Calculated properties

ordered GaSe₀.₇₅S₀.₂₅ (P6₃mc), biaxial ε∥ = -2.4%, (0001) plane
functional: r2SCAN+D3(BJ)
cell length a: 3.623 Å
length of lattice vector c: 32.32 Å
volumetric mass density: 4.952 g/cc
⟨dNN⟩: 2.399 Å
shortest Ga–neighbor distance in the first coordination shell: 2.340 Å
first-shell Ga bond distance (max.): 2.430 Å

Sc₂In₃YN₆ (C2/m)
functional: GGA-PBEsol
E_form: -0.88 eV per atom

beta-magnesium silver antimonide (P4/nmm)
functional: PET-MAD-S 1.6 (machine-learned potential)
remark: without LO-TO splitting
highest phonon wavenumber at q = 0 (without LO–TO splitting): 209 cm-1

Ra₂LaSbO₆ (R-3)
functional: r²SCAN
remark: doubtful
E_form: -2.81 eV per atom

Ga₂S₂Te (I4₁md), biaxial ε∥ = +0.75%, (110) plane
functional: MACE-MPA-0 (machine-learned potential)
strain energy: 0.487 meV atom⁻¹
direction-averaged in-plane stress σip (positive for tension): 0.372 GPa

Ga2AlP2Sb (P3m1)
functional: r²SCAN
cell length a: 4.019 Å
length of lattice vector c: 9.864 Å
volumetric mass density: 4.214 g/cc
⟨dNN⟩: 2.407 Å
shortest Ga–neighbor distance in the first coordination shell: 2.359 Å
first-shell Ga bond distance (max.): 2.642 Å

AgSc₂AsSe₂ (I-4m2), +1% [100] uniaxial strain
functional: r²SCAN
length of lattice vector c: 17.72 Å
volumetric mass density: 4.287 g/cc
⟨dNN⟩: 2.601 Å
shortest As–neighbor distance in the first coordination shell: 2.638 Å
first-shell As bond distance (max.): 2.641 Å
average transverse strain: -0.449 %

AgAlSO₅ (C2/c)
functional: r²SCAN
direction-averaged hole mass mh (harmonic mean): 4.008 m0

MgTl₂SiSe₄ (I-42m), biaxial ε∥ = -1%, (001) plane
functional: GGA-PBEsol
volume per atom: 25.2 Å³ per atom

corundum-type vanadium sesquioxide
functional: GGA-PBEsol
electronic density of states near the Fermi level (within about 0.2 eV): 0.304 states/eV per atom
spin polarization near the Fermi level: 23.07 %
highest spin magnetic moment among all atomic sites: 0.868 μ_B
experiment: ordered moment 1.2 μB (for V)

AuIn₂ (I4/mcm)
functional: HSE
remark: without LO-TO splitting
highest phonon wavenumber at q = 0 (without LO–TO splitting): 145 cm-1

AuGeAs (R3m)
functional: HSE
CBM effective mass: 0.18 m0

K₃O₄F (I4/mmm)
functional: GGA-PBEsol
E_form: -1.28 eV per atom

W₂ZnS₄ (Fd-3m)
functional: GGA-PBEsol
E_form: -0.39 eV per atom

CaAg₂Zn₂ (I4/mmm)
functional: HSE
remark: without LO-TO splitting
highest phonon wavenumber at q = 0 (without LO–TO splitting): 200 cm-1

Mg₂Pb₂SSe₃ (P3m1)
functional: r²SCAN
theoretical lowest direct bandgap: 1.920 eV